Calculated properties

PBE+D3(BJ) gives a neutral Te monovacancy in Bi1 Cl1 Te1 [P63mc] (biaxial ε∥ = +1.6%, (0001) plane in the ordered lattice's basis, cell size 24 atoms) an average outward displacement of the defect's nearest neighbors of -0.230 Å and a greatest distance moved by any host atom of 0.400 Å.
rev-vdW-DF2 predicts that a neutral W monovacancy in Nb1 S1 Te3 W1 [P3m1] (24-atom host supercell) has an average outward displacement of the defect's nearest neighbors of 0.008 Å and a greatest distance moved by any host atom of 0.175 Å.
DFT-PBEsol gives a neutral N-on-P antisite in Ga2Al2N3P [P3m1] (32-atom cell) an average outward displacement of the defect's nearest neighbors of -0.213 Å and a greatest distance moved by any host atom of 0.218 Å.
DFT-PBE gives neutral Al on the La site in Al1 La1 O3 [I4/mcm] (40-atom host supercell) an average outward displacement of the defect's nearest neighbors of -0.072 Å and a greatest distance moved by any host atom of 0.540 Å.
DFT-PBE predicts that a neutral Si monovacancy (site 2 of 5) in ordered Ge0.5Si2.5N4 [Pm] (28-atom host supercell) has an average outward displacement of the defect's nearest neighbors of 0.123 Å and a greatest distance moved by any host atom of 0.181 Å.
DFT-PBEsol predicts that a neutral Ga vacancy in Heusler LiPd2Ga [Fm-3m] (32-atom cell) has an average outward displacement of the defect's nearest neighbors of -0.029 Å and a greatest distance moved by any host atom of 0.029 Å.
PBE+D3(BJ) predicts that a neutral Ta monovacancy in S1 Se3 Ta1 W1 [P3m1] (24-atom host supercell) has an average outward displacement of the defect's nearest neighbors of 0.032 Å and a greatest distance moved by any host atom of 0.145 Å.
DFT-PBEsol gives a neutral Ga monovacancy (site 2 of 2) in Cu1 Ga5 Se8 [P-42m] (28-atom host supercell) an average outward displacement of the defect's nearest neighbors of -0.142 Å and a greatest distance moved by any host atom of 0.147 Å.
DFT-PBEsol gives a neutral N monovacancy (site 3 of 3) in Al5 Ga1 N6 [P31m] (36-atom host supercell) an average outward displacement of the defect's nearest neighbors of -0.031 Å and a greatest distance moved by any host atom of 0.057 Å.
PBE+D3(BJ) gives a neutral S monovacancy in Mo1 Nb1 S1 Se3 [P3m1] (24-atom host supercell) an average outward displacement of the defect's nearest neighbors of -0.006 Å and a greatest distance moved by any host atom of 0.076 Å.
DFT-PBEsol gives a neutral Zn vacancy in VZn3 [Pm-3m] (32-atom cell) an average outward displacement of the defect's nearest neighbors of -0.028 Å and a greatest distance moved by any host atom of 0.055 Å.
DFT-PBEsol predicts that a neutral Ca-on-Mg antisite in CaMgO4 [P21/c] (24-atom cell) has an average outward displacement of the defect's nearest neighbors of 0.158 Å and a greatest distance moved by any host atom of 0.173 Å.
DFT-PBEsol predicts that neutral Ti on the Nb site in Al2 Nb1 Ru4 Ti1 [R-3m] (32-atom host supercell) has an average outward displacement of the defect's nearest neighbors of -0.009 Å and a greatest distance moved by any host atom of 0.019 Å.
DFT (r2SCAN) predicts that neutral Si on the C site (next to 3 Hf and 1 Si) in C2 Hf1 Si1 [R3m] (28-atom host supercell) (remark: doubtful: a label or description may not fit the structure that was computed) has an average outward displacement of the defect's nearest neighbors of 0.173 Å and a greatest distance moved by any host atom of 0.692 Å.
DFT (r2SCAN) gives a neutral O monovacancy (5-fold site) in B1 Mg1 Na1 O3 [C2/c] (36-atom host supercell) an average outward displacement of the defect's nearest neighbors of -0.182 Å and a greatest distance moved by any host atom of 0.182 Å.
DFT-PBE gives a neutral N vacancy (next to 3 Sc and 3 Y) in Y2ScAlN4 [R-3m] (32-atom cell) an average outward displacement of the defect's nearest neighbors of 0.063 Å and a greatest distance moved by any host atom of 0.076 Å.
DFT-PBEsol gives a neutral Zr monovacancy in ordered ZrGe0.5Si0.5O4 [P-4m2] (24-atom host supercell) an average outward displacement of the defect's nearest neighbors of -0.031 Å and a greatest distance moved by any host atom of 0.409 Å.
DFT (r2SCAN) predicts that a neutral Sn monovacancy (site 1 of 2) in Pb1 Sn4 Te5 [I4/mmm] (30-atom host supercell) has an average outward displacement of the defect's nearest neighbors of 0.026 Å and a greatest distance moved by any host atom of 0.182 Å.
DFT-PBE gives a neutral S monovacancy in ordered ZnS0.5Se0.5 [P-4m2] (32-atom host supercell) an average outward displacement of the defect's nearest neighbors of -0.041 Å and a greatest distance moved by any host atom of 0.653 Å.
rev-vdW-DF2 predicts that a neutral Se monovacancy in Cd1 Pb1 S1 Se1 [R3m] (28-atom host supercell) has an average outward displacement of the defect's nearest neighbors of -0.028 Å and a greatest distance moved by any host atom of 0.242 Å.
DFT (r2SCAN) gives a neutral Ta monovacancy in Ir1 Nb1 Ta2 [Fm-3m] (32-atom host supercell) an average outward displacement of the defect's nearest neighbors of -0.018 Å and a greatest distance moved by any host atom of 0.084 Å.
DFT-PBEsol predicts that a neutral Si vacancy (next to 1 Mo, 5 Si and 4 W) in WMoSi4 [Cmme] (36-atom cell) has an average outward displacement of the defect's nearest neighbors of -0.032 Å and a greatest distance moved by any host atom of 0.168 Å.
DFT-PBE gives a neutral Sn monovacancy in ordered Si0.5Ge0.25Sn0.25 [R3m] (52-atom host supercell) an average outward displacement of the defect's nearest neighbors of -0.542 Å and a greatest distance moved by any host atom of 0.695 Å.
DFT-PBEsol gives neutral Nb on the Hf site in Hf1 N4 Nb3 [Imm2] (32-atom host supercell) an average outward displacement of the defect's nearest neighbors of -0.017 Å and a greatest distance moved by any host atom of 0.020 Å.
DFT-PBE gives a neutral Si vacancy in MoSiC2 [P63mc] (32-atom cell) an average outward displacement of the defect's nearest neighbors of 0.235 Å and a greatest distance moved by any host atom of 0.369 Å.
DFT (r2SCAN) predicts that a neutral C monovacancy in C1 N2 Nb2 W1 [P3m1] (24-atom host supercell) has an average outward displacement of the defect's nearest neighbors of 0.009 Å and a greatest distance moved by any host atom of 0.022 Å.
DFT-PBE predicts that neutral As on the P site (site 2 of 3) in As1 Nb6 P5 [C2] (36-atom host supercell) has an average outward displacement of the defect's nearest neighbors of 0.043 Å and a greatest distance moved by any host atom of 0.049 Å.
DFT-PBEsol predicts that a neutral Al monovacancy in Al1 Ga1 Mg1 O4 [Imma] (28-atom host supercell) has an average outward displacement of the defect's nearest neighbors of 0.244 Å and a greatest distance moved by any host atom of 0.273 Å.
DFT-PBEsol gives neutral Mg on the Zn site in ordered Mg0.5Zn0.5O [R-3m] (28-atom host supercell) an average outward displacement of the defect's nearest neighbors of -0.024 Å and a greatest distance moved by any host atom of 0.025 Å.
DFT-PBE predicts that neutral Cd on the Mg site in Cd1 Mg1 O3 Zn1 [P-3m1] (48-atom host supercell) has an average outward displacement of the defect's nearest neighbors of 0.116 Å and a greatest distance moved by any host atom of 0.120 Å.
DFT-PBEsol predicts that a neutral N monovacancy in ordered W0.5Mo0.5N [P63/mmc] (32-atom host supercell) has an average outward displacement of the defect's nearest neighbors of -0.014 Å and a greatest distance moved by any host atom of 0.076 Å.
DFT (r2SCAN) gives neutral Nb on the Sb site in Bi1 Nb6 Sb1 [Pm-3] (32-atom host supercell) an average outward displacement of the defect's nearest neighbors of -0.017 Å and a greatest distance moved by any host atom of 0.021 Å.